Simulation summary

t-phase Hf0.25Zr0.75O2 (space group P42/nmc) with 3.12 cation% Ge, stress-free, one quasi-random Zr24Hf7GeO64 cell | r²SCAN+rVV10 (remark: this method missed its lab check) | energy relative to the polar Pca21 phase 9.7 meV per formula unit
antipolar Pbca phase of Hf0.75Zr0.25O2 with Sr substituted on 3.12% of the cation sites and 1.56% of the O sites vacant for charge compensation, stress-free, one quasi-random Hf23Zr8SrO63 cell | HSE06 on r²SCAN+rVV10 geometries (remark: not checked against measurements) | energy relative to the polar Pca21 phase -13.5 meV per formula unit
tetragonal polymorph of HfO2 (P42/nmc) with 3.12% of its cation sites taken by Si and 3.12% by Ti, stress-free, one quasi-random Hf30SiTiO64 cell | DFT-PBEsol (remark: the same calculation in r2SCAN+rVV10 missed its lab check; the tetragonal cell is distorted, and is tetragonal only on average) | energy relative to the polar Pca21 phase 17.4 meV per formula unit
Cr-substituted m-phase Hf0.5Zr0.5O2 (P21/c) with a Cr cation fraction of 12.5% and a compensating O-vacancy fraction of 3.12%, stress-free, one quasi-random Hf14Zr14Cr4O62 cell | DFT (r2SCAN) (remark: not checked against measurements) | energy relative to the polar Pca21 phase -58.7 meV per formula unit
tetragonal (P42/nmc) HfO2 with Y on 6.25% of the cation sites, Gd on 6.25% of the cation sites and compensating vacancies on 3.12% of the O sites, stress-free, one quasi-random Hf28Y2Gd2O62 cell | HSE06 on r²SCAN+rVV10 geometries (remark: the same calculation in r2SCAN+rVV10 missed its lab check; the tetragonal cell is distorted, and is tetragonal only on average) | energy relative to the polar Pca21 phase -13.5 meV per formula unit
tetragonal (P42/nmc) HfO2 doped with La on 6.25% of the cation sites, with compensating vacancies on 1.56% and uncompensated vacancies on 3.12% of the O sites, stress-free, one quasi-random Hf30La2O61 cell | DFT-PBEsol (remark: the same calculation in r2SCAN+rVV10 missed its lab check; the tetragonal cell is distorted, and is tetragonal only on average) | energy relative to the polar Pca21 phase 20.3 meV per formula unit
antipolar orthorhombic (Pbca) ZrO2 with Ge on 6.25% of the cation sites and Sn on 6.25% of the cation sites, stress-free, one quasi-random Zr28Ge2Sn2O64 cell | HSE06 on r²SCAN+rVV10 geometries (remark: not checked against measurements) | energy relative to the polar Pca21 phase 40.3 meV per formula unit
non-polar orthorhombic (Pbcn) Hf0.5Zr0.5O2 with N on 3.12% of the anion sites and F on 3.12% of the anion sites, stress-free, one quasi-random Hf16Zr16O60N2F2 cell | HSE06 on r²SCAN+rVV10 geometries (remark: not checked against measurements) | energy relative to the polar Pca21 phase 47.2 meV per formula unit
Sr-substituted HfO2 in the tetragonal P42/nmc structure (6.25% of cation sites, filled layer by layer in adjacent planes normal to the polar phase's c axis) with charge-balancing vacancies on 3.12% of the O sublattice, stress-free, Hf30Sr2O62 cell | HSE06 on r²SCAN+rVV10 geometries (remark: the same calculation in r2SCAN+rVV10 missed its lab check; the tetragonal cell is distorted, and is tetragonal only on average) | energy relative to the polar Pca21 phase 7.2 meV per formula unit
HfO2 + 3.12 at.% Ba + 3.12 at.% W (cation basis), orthorhombic Pbca, antipolar, stress-free, one quasi-random Hf30BaWO64 cell | DFT (r2SCAN) (remark: not checked against measurements) | energy relative to the polar Pca21 phase -17.5 meV per formula unit
La-substituted m-phase Hf0.75Zr0.25O2 (P21/c) with a La cation fraction of 6.25% and a compensating O-vacancy fraction of 1.56%, stress-free, one quasi-random Hf23Zr7La2O63 cell | DFT-PBEsol (remark: not checked against measurements) | energy relative to the polar Pca21 phase -30.0 meV per formula unit
Nb/N co-substituted tetragonal ZrO2 of space group P42/nmc, with Nb on 6.25% of cation sites and N on 3.12% of anion sites, stress-free, one quasi-random Zr30Nb2O62N2 cell | HSE06 on r²SCAN+rVV10 geometries (remark: the same calculation in r2SCAN+rVV10 missed its lab check) | energy relative to the polar Pca21 phase 25.4 meV per formula unit
antipolar Pbca phase of HfO2 with Eu substituted on 6.25% of the cation sites and 1.56% of the O sites vacant for charge compensation, stress-free, one quasi-random Hf30Eu2O63 cell | DFT (r2SCAN) (remark: not checked against measurements) | energy relative to the polar Pca21 phase -12.4 meV per formula unit
antipolar orthorhombic (Pbca) ZrO2 with S on 3.12% of the anion sites, stress-free, Zr32O62S2 cell | DFT-PBEsol (remark: not checked against measurements) | energy relative to the polar Pca21 phase -19.1 meV per formula unit
monoclinic (P21/c) HfO2 with N on 3.12% of the anion sites and H on 3.12% of the anion sites, stress-free, Hf32O60N2H2 cell | r²SCAN+rVV10 (remark: not checked against measurements) | energy relative to the polar Pca21 phase -61.3 meV per formula unit
La/F co-substituted tetragonal ZrO2 of space group P42/nmc, with La on 6.25% of cation sites and F on 3.12% of anion sites, stress-free, one quasi-random Zr30La2O62F2 cell | DFT-PBEsol (remark: the same calculation in r2SCAN+rVV10 missed its lab check) | energy relative to the polar Pca21 phase 15.9 meV per formula unit
monoclinic P21/c HfO2 co-doped with La (3.12%) and V (3.12%) on the cation sublattice, stress-free, one quasi-random Hf30LaVO64 cell | DFT (r2SCAN) (remark: not checked against measurements) | energy relative to the polar Pca21 phase -45.0 meV per formula unit
monoclinic (P21/c) HfO2 with C on 3.12% of the anion sites and compensating vacancies on 3.12% of the O sites, stress-free, Hf32C2O60 cell | HSE06 on r²SCAN+rVV10 geometries (remark: not checked against measurements) | energy relative to the polar Pca21 phase -97.9 meV per formula unit
t-ZrO2:Ho (P42/nmc) with 12.5% Ho on the cation sublattice and 3.12% charge-compensating V_O on the O sublattice, stress-free, one quasi-random Zr28Ho4O62 cell | DFT-PBEsol (remark: the same calculation in r2SCAN+rVV10 missed its lab check; a more distorted form of the stress-free polar phase is lower) | energy relative to the polar Pca21 phase -47.8 meV per formula unit
antipolar orthorhombic (Pbca) ZrO2 with N on 3.12% of the anion sites and H on 3.12% of the anion sites, stress-free, Zr32O60N2H2 cell | HSE06 on r²SCAN+rVV10 geometries (remark: not checked against measurements) | energy relative to the polar Pca21 phase -6.0 meV per formula unit
antipolar orthorhombic (Pbca) ZrO2 with Sc on 12.5% of the cation sites and W on 6.25% of the cation sites, stress-free, one quasi-random Zr26Sc4W2O64 cell | r²SCAN+rVV10 (remark: not checked against measurements) | energy relative to the polar Pca21 phase -7.8 meV per formula unit
monoclinic P21/c ZrO2 co-doped with Ba (3.12%) and Mo (3.12%) on the cation sublattice, stress-free, one quasi-random Zr30BaMoO64 cell | DFT (r2SCAN) (remark: not checked against measurements) | energy relative to the polar Pca21 phase -33.8 meV per formula unit
Y/W co-doped orthorhombic Pbcn HfO2 with 6.25% Y and 3.12% W on the cation sites, stress-free, one quasi-random Hf29Y2WO64 cell | r²SCAN+rVV10 (remark: not checked against measurements) | energy relative to the polar Pca21 phase 63.1 meV per formula unit
monoclinic Hf0.5Zr0.5O2 (P21/c) with La on 6.25% of its metal sites, 1.56% of its O sites vacant as charge compensation and an extra 1.56% vacant without it, stress-free, one quasi-random Hf15Zr15La2O62 cell | DFT (r2SCAN) (remark: not checked against measurements) | energy relative to the polar Pca21 phase -26.3 meV per formula unit
antipolar Pbca phase of Hf0.25Zr0.75O2 with Ga substituted on 6.25% of the cation sites and 1.56% of the O sites vacant for charge compensation, stress-free, one quasi-random Zr23Hf7Ga2O63 cell | r²SCAN+rVV10 (remark: not checked against measurements) | energy relative to the polar Pca21 phase 0.8 meV per formula unit
monoclinic P21/c HfO2 co-doped with Sr (6.25%) and W (6.25%) on the cation sublattice, stress-free, one quasi-random Hf28Sr2W2O64 cell | HSE06 on r²SCAN+rVV10 geometries (remark: not checked against measurements) | energy relative to the polar Pca21 phase -47.5 meV per formula unit
antipolar orthorhombic (Pbca) ZrO2 with Al on 6.25% of the cation sites and H on 3.12% of the anion sites, stress-free, one quasi-random Zr30Al2O62H2 cell | DFT (LDA) (remark: not checked against measurements) | energy relative to the polar Pca21 phase 2.0 meV per formula unit
(Al, Cl)-codoped Hf0.5Zr0.5O2 in the antipolar Pbca structure (6.25% cation and 3.12% anion substitution, respectively), stress-free, one quasi-random Hf15Zr15Al2O62Cl2 cell | r²SCAN+rVV10 (remark: not checked against measurements) | energy relative to the polar Pca21 phase 4.6 meV per formula unit
Hf0.5Zr0.5O2 + 3.12 at.% Zn + 3.12 at.% W (cation basis), orthorhombic Pbca, antipolar, stress-free, one quasi-random Hf15Zr15ZnWO64 cell | DFT-PBEsol (remark: not checked against measurements) | energy relative to the polar Pca21 phase -13.2 meV per formula unit
Y/Mo co-doped orthorhombic Pbcn HfO2 with 12.5% Y and 6.25% Mo on the cation sites, stress-free, one quasi-random Hf26Y4Mo2O64 cell | DFT-PBEsol (remark: not checked against measurements) | energy relative to the polar Pca21 phase 54.3 meV per formula unit
antipolar orthorhombic Hf0.5Zr0.5O2 (Pbca) with 3.12 cat.% Al, 3.12 cat.% Sc and charge-compensating oxygen vacancies (1.56% of O sites), stress-free, one quasi-random Hf15Zr15AlScO63 cell | r²SCAN+rVV10 (remark: not checked against measurements) | energy relative to the polar Pca21 phase -13.6 meV per formula unit
monoclinic (P21/c) HfO2 with N on 1.56% of the anion sites and H on 1.56% of the anion sites, stress-free, Hf32O62NH cell | DFT-PBEsol (remark: not checked against measurements) | energy relative to the polar Pca21 phase -67.6 meV per formula unit